Sc2Cd (Cmcm), on the lattice of Sc2Zn / PET-OMat-S (machine-learned potential) (remark: without LO-TO splitting) / maximum zone-center phonon frequency (no LO-TO splitting) 268 cm^-1
Br2Cl4K2Mn (#139), biaxially strained by +2.4% in the (001) plane / GGA-PBEsol (remark: without LO-TO splitting) / maximum zone-center phonon frequency (no LO-TO splitting) 342 cm^-1